[r²SCAN] La₃CF₅ (C2/c, #15): dE_g/dP = 1.8 meV/GPa, theoretical derivative of the band gap with respect to ln V = -0.15 eV, theoretical change in the smallest direct energy gap per unit volumetric strain = -0.15 eV, hydrostatic bulk modulus = 86.2 GPa
[r²SCAN] EuRh₆Si₄ (P6̄m2, #187): imaginary part of the interband dielectric function at 0.5 eV = 41, imaginary part of the interband dielectric function at 0.75 eV = 39, imaginary part of the interband dielectric function at 1 eV = 33, imaginary part of the interband dielectric function at 1.25 eV = 29, imaginary part of the interband dielectric function at 1.5 eV = 24, imaginary part of the interband dielectric function at 2 eV = 23
[r2SCAN shifted to the HSE06 gap] Na5Tm4Si4O16F (I-4): zero-frequency electronic refractive index = 1.69, optical dielectric constant = 2.85, real part of the complex refractive index at 589 nm = 1.70, birefringence Δn at long wavelengths = 0.006, birefringence (λ = 589 nm) = 0.005, Abbe number = 66
[r²SCAN] Sc3RhPd2Ga3 (P-62m): mean Bader effective charge QB of Sc = 1.59 e, mean Bader effective charge QB of Rh = -1.18 e, mean Bader effective charge QB of Pd = -1.47 e, mean Bader effective charge QB of Ga = -0.22 e
[r2SCAN+rVV10] Ac₂SiCl₂ (P3̄m1, #164): shear elastic modulus = 26.0 GPa, Young modulus = 66.6 GPa, Poisson's ratio ν = 0.28, crystal density = 5.86 g cm⁻³, hydrostatic bulk modulus = 50.0 GPa, universal anisotropy = 0.64
[r2SCAN+rVV10 shifted to the HSE06 gap] mercury(II) iodide nitrate (Pnma, #62): lowest photon energy with direct absorption coefficient α_dir ≥ 1 μm⁻¹ = 3.88 eV, theoretical absorption edge offset above Eg = 0.26 eV, lowest photon energy with direct absorption coefficient α_dir ≥ 10 μm⁻¹ = 4.51 eV, α_direct at λ = 589 nm = 0.00 per μm, ideal PCE at 0.5 μm absorber thickness (direct transitions only) = 0.3 %
[r2SCAN+U] vanadium(IV) oxide (C2/m, #12): valence band effective density of states Nv at 300 K = 1e+20 per cm³, separation of the two highest valence bands in the VBM spin channel = 0.22 eV, energy distance to the opposite-spin VBM = 1.80 eV
[r2SCAN+rVV10] RbCuHfTe₃ (P2₁/m, #11): average QTAIM atomic volume of Rb = 28.7 Å³, average QTAIM atomic volume of Cu = 15.3 Å³, average QTAIM atomic volume of Hf = 14.9 Å³, average QTAIM atomic volume of Te = 41.7 Å³
[r²SCAN] Ni2Pt3 (P-1): maximum ρλ over the transport axes = 12.5 ×10⁻¹⁶ Ω m², transport spin polarization = 24 %
[r2SCAN+rVV10] TlBi₂Br₇ (P1̄, #2): electron occupation of the 4p subshell per bromine atom = 5.4, occupied Br 4p band center relative to the valence band maximum = -1.47 eV
[r2SCAN shifted to the HSE06 gap] Li₇VAs₄ (C2/c, #15): zero-frequency electronic refractive index = 2.92, optical dielectric constant = 8.52, real part of the complex refractive index at 589 nm = 4.01, birefringence Δn at long wavelengths = 0.076, birefringence (λ = 589 nm) = 0.506, lowest photon energy with direct absorption coefficient α_dir ≥ 1 μm⁻¹ = 1.87 eV
[r²SCAN] La₃NiSn₃ (C2/m, #12): local magnetic moment on Ni = 0.03 μB